## single Ag atom adsorbed on Cu(111) at a biaxial strain of −1.5%
PBEsol results
remark: not checked against measurements
ΔE$_{hop}$, easy direction: 0.038 eV

## isolated Sn atom on Ru(0001) precovered with 1 ML of fcc-site H
rev-vdW-DF2 results
remark: the same calculation in r2SCAN+rVV10 missed its lab check on barriers
ΔE$_{hop}$, easy direction: 0.617 eV

## single B adatom on the Rh(110) surface
PBEsol results
remark: the same calculation in r2SCAN+rVV10 missed its lab check on barriers
ΔE$_{hop}$, easy direction: 0.395 eV
hopping barrier in the direction with the second-lowest diffusion barrier: 1.392 eV

## a single Ge adatom on W(100)
PBEsol results
remark: the same calculation in r2SCAN+rVV10 missed its lab check on barriers
ΔE$_{hop}$, easy direction: 1.704 eV
hopping barrier in the direction with the second-lowest diffusion barrier: 1.859 eV
activation barrier for atomic exchange between the adatom and the surface layer: 2.048 eV